{"formula": "Na2SiO3", "sg": "#36", "xc": "DFT-r2SCAN", "density [g/cm³]": 2.65, "energy above competing phases [meV/atom]": -52, "cohesive energy [eV/atom]": 5.11, "experimental value": "density 2.61 g/cm³ (298 K)"}
{"formula": "MnHgF6", "sg": "#148", "xc": "DFT-HSE06", "narrowing of the HSE06 gap on aligning the spins [eV]": 0.13, "HSE06 gap with parallel spins [eV]": 4.36}
{"formula": "MoWNaO6", "sg": "#216", "xc": "DFT-PBE", "formation energy [eV per atom]": -2.1}
{"formula": "KMnBe3As3", "sg": "P4mm", "xc": "DFT-r2SCAN", "magnetic moment [μB per atom]": 0.0}
{"formula": "SiP2O7", "sg": "P21/c", "xc": "DFT-r2SCAN", "calculated band gap [eV]": 6.3}
{"formula": "PbF4", "sg": "#139", "xc": "DFT-r2SCAN", "density [g/cm³]": 6.40, "energy above competing phases [meV/atom]": 20, "cohesive energy [eV/atom]": 3.31, "experimental value": "density 6.7 g/cm³, cohesive energy 3.02 eV per atom (heats of formation)"}
{"formula": "WCr3O8", "sg": "#3", "xc": "r2SCAN+U", "largest atomic moment [μB]": 2.35, "magnetisation [T]": 0.77, "lead of parallel spins over the best other order [meV per magnetic atom]": 6.5}
{"formula": "YNb4Fe8", "sg": "P6/mmm", "xc": "DFT-r2SCAN", "formation energy [eV per atom]": 0.0}
{"formula": "ClO2F", "sg": "#9", "xc": "diffusion Monte Carlo on cohesion (with LDA's fixed nodes, against r2SCAN+rVV10)", "correction by diffusion Monte Carlo to the cohesive energy [eV per atom]": -0.35}
{"formula": "TiAl3ZnN5", "sg": "#160", "xc": "DFT-HSE06", "volume [Å³ per atom]": 10}
{"formula": "VAgRb2Cl6", "sg": "#12", "xc": "r2SCAN+rVV10", "formation energy [eV per atom]": -1.8}
{"formula": "SnMgO3", "sg": "#161", "xc": "r2SCANh", "calculated band gap [eV]": 4.1, "experimental value": "SnMgO3 (phase not stated): optical gap 3.38 eV (film, direct allowed, spray-deposited from 1:1 Mg:Sn solution, annealed at 500 C, Tauc plot)"}